Computed values

With r2SCAN+rVV10 with HSE06 band edges, we obtain for a XeF2 (110)/CuInSe2 (103) heterostructure a valence band discontinuity ΔEv (positive if higher in XeF2) of -1.27 eV and a conduction band discontinuity ΔEc (positive if higher in XeF2) of 1.87 eV.

With r2SCAN+rVV10 with HSE06 band edges, we obtain for P-3m1 MgBr2(0001) on C2/c LaNbO4(22-1) a valence band discontinuity ΔEv (positive if higher in MgBr2) of 0.314 eV and a conduction band discontinuity ΔEc (positive if higher in MgBr2) of 0.513 eV.